Computed values

| formula | space group | functional | largest shear thickness coupling k2 [%] | largest clamped film e31f [C/m²] | largest harvesting figure [GPa] |
|---|---|---|---|---|---|
| BiZn2ScO6 | R3, No. 146 | r2SCAN | 2.7 | 0.82 | 2.9 |
| SrTeSe2 | Pm, No. 6 | r2SCAN+rVV10 and r2SCAN | 10.6 | 1.11 | 3.4 |